Computed values

r²SCAN run on orthorhombic Sc₃As₂S [Immm], species: O2 finished: negative of the reaction energy for O₂ uptake = 10.40 eV per molecule, O₂ mass uptake (step 1) = 1.5 %
r²SCAN run on cubic Ir₂HfMg [Fm3̄m], species: O2 finished: negative of the reaction energy for O₂ uptake = 10.16 eV per molecule, O₂ mass uptake (step 1) = 2.7 %
r²SCAN run on cubic Ta₄Sr₃O₁₂ [Im3̄], species: O2 finished: negative of the reaction energy for O₂ uptake = 9.08 eV per molecule, O₂ mass uptake (step 1) = 1.4 %
r²SCAN run on monoclinic Y₄C₇ [P2₁/c], species: O2 finished: negative of the reaction energy for O₂ uptake = 11.27 eV per molecule, O₂ mass uptake (step 1) = 21.8 %